Simulation summary

## W-Ir-Pt compound WIr2Pt2 (space group P4/m, tetragonal), (1+1) SL
PET-OMat-S (machine-learned potential) results
E_form: -0.18 eV atom⁻¹

## Co-Pt-Ni compound Co2PtNi3 (space group Amm2, orthorhombic)
DFT (LDA) results
average DOS within approximately ±0.4 eV of the Fermi level: 1.261 states/eV per atom
spin polarization near E_F: -61.24 %
max. atomic spin moment m_s: 1.711 Bohr magnetons

## Pt-Au-Ag compound PtAuAg2 (space group R-3m, rhombohedral), (4+4) SL
DFT (r2SCAN) results
average DOS within approximately ±0.4 eV of the Fermi level: 0.330 states/eV per atom

## W-Au compound W3Au (space group Pm-3n, cubic)
hybrid DFT (HSE06) results
average DOS within approximately ±0.4 eV of the Fermi level: 0.525 states/eV per atom

## BaSrRuNbO6 (space group F-43m), 1 + 1 superlattice
SevenNet-l3i5 (machine-learned potential) results
Voigt–Reuss–Hill shear modulus: 68.68 GPa
polycrystalline Young's modulus (Hill): 181.5 GPa
maximum zone-centre phonon frequency ω_max of the modelled cell: 724.8 cm^-1
Poisson's ratio ν_H in the Hill approximation: 0.321
polycrystalline longitudinal sound velocity: 6.429 km/s
polycrystalline transverse sound velocity: 3.298 km/s

## Au-Al-Sn compound AuAlSn (space group Pmmn, orthorhombic), (2+2) SL
DFT (PBEsol) results
E_form: -0.28 eV atom⁻¹

## ordered Hf0.5Ti0.5Nb2 (space group Amm2, orthorhombic), (1+1) SL
BLYP results
computed band-gap energy: 0.00 eV

## Ni-Pt-Al compound NiPtAl4 (space group P4/mmm, tetragonal), (1+1) SL
DFT (LDA) results
V/N: 15.6 Å³ per atom